Computed values

Within DFT-HSE06, Si on C's site next to a vacancy of C in 4H-SiC [P63mc] (4H polytype, charge +1, spin 1/2, on the quasi-cubic site of C and the quasi-cubic site of C, about C1 symmetry, nucleus: C with 4 Si at 1.84 to 1.91 Å, 1.84 Å from the atom with the most spin) is found to have a ¹³C Fermi contact term a of 15.6 MHz, an anisotropic ¹³C HFC A_aniso (A∥ = A_iso + 2A_aniso) of 3.50 MHz, a net unpaired spin inside the atomic Voronoi polyhedron of 0.035 electrons, an atomic s spin population ρ_s (PAW sphere) of 0.003 electrons and a p-orbital spin population in the atom's PAW sphere of 0.016 electrons.